Calculated properties

tetragonal LaGaAl3 (100) surface [I4mm, No. 107], slab thickness = 8.5 Å by GGA-PBEsol -> calculated electronic band gap 0.00 eV
hexagonal ScCr6Ge6 (10-11) surface [P6/mmm, No. 191], slab thickness = 11.5 Å by HSE06 hybrid DFT (remark: doubtful: the cells may be in different spin or electronic states, so their differences needn't come from the stated change) -> density of states within about 0.2 eV of the Fermi energy 0.399 states/eV per atom
cubic BaNiSn (001) surface [P2_13, No. 198], slab thickness = 3.4 Å by optB86b-vdW (remark: doubtful) -> density of states within about 0.2 eV of the Fermi energy 1.140 states/eV per atom
LaBSiO5 [P31], neutral Cu interstitial, 24-atom cell by r2SCAN+D3(BJ) (remark: doubtful: the result may have an error that comes from the set-up or the analysis) -> highest spin moment of any atom 0.090 Bohr magnetons
tetragonal La2Ni3MnSi4 [P-4m2, No. 115] by HSE06 hybrid DFT (remark: doubtful) -> mean atomic volume 16.8 A^3/atom
cubic TiNb3CN3 [Pm-3m, No. 221], neutral N-site vacancy (V_N), 32 atoms per supercell, pure elements as reference by SCAN+rVV10 (remark: doubtful: it includes the strain energy of another functional's geometry) -> energy of formation 2.10 eV
tetragonal Ta4WMn5 [P4/mmm, No. 123] by GGA-PBEsol -> B0 269 GPa
rhombohedral ScO (11-20) surface [R-3m, No. 166], slab thickness = 9.8 Å by r2SCAN meta-GGA -> mean nearest-neighbour (NN) spacing 2.031 Å, film thickness t from the outermost nuclear positions 8.327 Å, shortest interatomic contact 2.000 Å
Sr4TeS3 [Pm-3m] by PBEsol+D3(BJ) -> heat of formation -2.13 eV per atom
La3Pt4Zn4 [Immm] by GGA-PBEsol -> density of states within about 0.4 eV of the Fermi energy 0.507 states/eV per atom
V7Co6, (10-11) thin film, ~8 Å thick by HSE06 hybrid DFT (remark: doubtful: a missing or small moment may come from starting with too little spin, or none) -> density of states within about 0.2 eV of the Fermi energy 0.816 states/eV per atom
monoclinic Na2Lu2S3O [C2, No. 5] by HSE06 hybrid DFT (remark: doubtful: the cell's symmetry or starting geometry may have kept it from a lower structure) -> mean atomic volume 19.5 A^3/atom